Computed values

Crystal & Symmetry & Method & Result \\
\hline
YMgAu6 & C2/m & DFT-r2SCAN & 4d orbital population per Y atom (occupied states) 2.3; occupied Y 4d band centre relative to EF -3.32 eV; 5d orbital population per Au atom (occupied states) 9.7; occupied Au 5d band centre relative to EF -4.66 eV \\
tetragonal AgBePO4 & I-4 & r2SCAN shifted to the HSE06 gap & optical absorption edge at 1 μm⁻¹ (direct transitions only) 5.43 eV; calculated absorption edge offset above Eg 0.87 eV; optical absorption edge at 10 μm⁻¹ (direct transitions only) 7.79 eV; linear absorption coefficient (direct transitions, 589 nm) 0.00 per μm; ideal PCE at 0.5 μm absorber thickness (direct transitions only) 0.0 % \\
tetragonal CsKSnI4 & I4mm & r2SCAN+rVV10 shifted to the HSE06 gap & no(589 nm) 2.58; refractive index along the c axis at 589 nm 2.22 \\
monoclinic Cu7Au3Al4 & C2/m & DFT-r2SCAN & Drude plasma energy ħΩ_p 6.86 eV; rms electron group velocity at EF 9.39 ×10⁵ m/s; product of electrical resistivity ρ and carrier mean free path λ 10.1 ×10⁻¹⁶ Ω m²; smallest intraband plasma frequency 6.34 eV; Drude plasma energy (maximum over directions) 7.63 eV; resistivity scaling figure of merit ρλ for the best axis 8.57 ×10⁻¹⁶ Ω m² \\
hexagonal Ti4C2SbS & P-6m2 & DFT-r2SCAN & K0 163 GPa \\
hexagonal HoCuGe & P6_3/mmc & DFT-r2SCAN & perceptual lightness L* 78; a* value 3; b* value 17; colour coordinate C* (CIELAB) 17 \\
monoclinic germanium antimonide & C2/m & r2SCAN+rVV10 & 5p orbital population per Sb atom (occupied states) 3.2; occupied Sb 5p band centre relative to the VBM -3.30 eV \\
orthorhombic Ca5Pd6P6 & Pmma & DFT-r2SCAN & product of resistivity and electron mean free path along the least favourable axis 59.5 ×10⁻¹⁶ Ω m² \\
triclinic Mg2Mn3O7 & P-1 & r2SCAN+U & elastic modulus c45 15.2 GPa; elastic modulus c46 -11.8 GPa; elastic modulus c56 1.9 GPa \\
orthorhombic La6Al2Sn & Immm & DFT-r2SCAN & magnetic moment 0.08 μB per atom \\
hexagonal CeRhIn & P-62m & DFT-r2SCAN & average net Bader charge per Ce atom 1.38 e; average net Bader charge per Rh atom -1.33 e; average net Bader charge per In atom -0.05 e \\
orthorhombic Sr2SnBi2 & Immm & r2SCAN+rVV10 & dNN(Bi–Bi) 3.19 Å; nearest-neighbour Sn–Bi distance 3.22 Å; nearest-neighbour Sr–Bi distance 3.51 Å \\
CaMnOSe & Pnma & r2SCAN shifted to the HSE06 gap & optical absorption edge at 1 μm⁻¹ (direct transitions only) 3.35 eV; calculated absorption edge offset above Eg 0.11 eV; optical absorption edge at 10 μm⁻¹ (direct transitions only) 3.64 eV; linear absorption coefficient (direct transitions, 589 nm) 0.00 per μm; ideal PCE at 0.5 μm absorber thickness (direct transitions only) 2.0 % \\
LaPd4Cu & Cmmm & DFT-r2SCAN & product of resistivity and electron mean free path along the least favourable axis 21.7 ×10⁻¹⁶ Ω m² \\
orthorhombic iron(III) tantalate & Cmm2 & r2SCAN+U shifted to the HSE06 gap & optical absorption edge at 1 μm⁻¹ (direct transitions only) 3.71 eV; calculated absorption edge offset above Eg 0.33 eV; optical absorption edge at 10 μm⁻¹ (direct transitions only) 3.91 eV; linear absorption coefficient (direct transitions, 589 nm) 0.00 per μm; ideal PCE at 0.5 μm absorber thickness (direct transitions only) 0.5 % \\
monoclinic KCo5Se8 & C2/m & DFT-r2SCAN & 3p orbital population per K atom (occupied states) 6.0; occupied K 3p band centre relative to the VBM -14.92 eV; 3d orbital population per Co atom (occupied states) 7.7; occupied Co 3d band centre relative to the VBM -1.92 eV; 4p orbital population per Se atom (occupied states) 4.5; occupied Se 4p band centre relative to the VBM -3.79 eV \\
monoclinic Mo2RhPt6 & C2/m & DFT-r2SCAN & volume 15.0 A^3/atom \\
NbPtTe5 & Cmcm & r2SCAN+rVV10 & 5d orbital population per Pt atom (occupied states) 8.9; occupied Pt 5d band centre relative to EF -3.94 eV; 4d orbital population per Nb atom (occupied states) 4.3; occupied Nb 4d band centre relative to EF -2.69 eV; 5s orbital population per Te atom (occupied states) 1.8; occupied Te 5s band centre relative to EF -11.45 eV \\
orthorhombic Y3Ga8Al3 & Immm & DFT-r2SCAN & Y 4d partial density of states at the Fermi level per eV per Y atom 0.34; Ga 4s partial density of states at the Fermi level per eV per Ga atom 0.065; Ga 4p partial density of states at the Fermi level per eV per Ga atom 0.14; Al 3p partial density of states at the Fermi level per eV per Al atom 0.13 \\
tetragonal CoZn3 & I4/mmm & DFT-r2SCAN & magnetic moment 0.26 μB per atom \\
Co4Ni4Pt5 & I4/m & DFT-r2SCAN & product of resistivity and electron mean free path along the least favourable axis 15.2 ×10⁻¹⁶ Ω m²; spin polarization P of the electric current 57 % \\
Mg2Ta2VO8 & C2/c & r2SCAN+U & energy separation to the next valence band of the same spin 0.02 eV \\
orthorhombic Pd2GeAs & Pmc2_1 & DFT-r2SCAN & volume 16.7 A^3/atom \\
triclinic BaSnVF6 & P1 & r2SCAN+U & K0 41 GPa \\
tetragonal La5P4O & I4 & r2SCAN+rVV10 & ε2 at 3 eV excluding the intraband (Drude) term 5.9; ε2 at 5 eV excluding the intraband (Drude) term 6.9 \\
monoclinic KLiCeS3 & P2_1/m & r2SCAN+rVV10 & calculated min. direct gap 1.31 eV \\
orthorhombic Rh2Al & Cmcm & DFT-r2SCAN & small-sphere absorption in water over the 400–700 nm range 16 μm²/μm³; small-sphere absorption in water over the 700–1350 nm range 3.4 μm²/μm³ \\
orthorhombic TiIrP & Pnma & DFT-r2SCAN & K0 245 GPa \\
triclinic C11H15ClN2O3S & P-1 & r2SCAN+rVV10 shifted to the HSE06 gap & optical absorption edge at 1 μm⁻¹ (direct transitions only) 4.49 eV; calculated absorption edge offset above Eg 0.02 eV; optical absorption edge at 10 μm⁻¹ (direct transitions only) 4.49 eV; linear absorption coefficient (direct transitions, 589 nm) 0.00 per μm; ideal PCE at 0.5 μm absorber thickness (direct transitions only) 0.0 % \\
PaPd6Cu & P4/mmm & DFT-r2SCAN & principal component of the electric field gradient at the copper site 0.17 ×10²¹ V/m²; (Vxx − Vyy)/Vzz at the Cu site 0.00; Cu NQCC (absolute value) 0.929 MHz; highest zero-field quadrupole resonance frequency of the Cu nuclei 0.464 MHz \\
B19 Ti2NiCu & Pmm2 & DFT-r2SCAN & maximum sphere-projected spin moment 0.36 μ_B \\
monoclinic La2CuPN & P2_1/m & DFT-r2SCAN & electronic DOS at the Fermi energy 0.43 per eV per atom \\